DFT results

According to HSE06 hybrid DFT, TiRhSi (P63/mmc, #194) has a lowest optical phonon frequency at Γ (imaginary shown as negative) of 128.1 cm-1.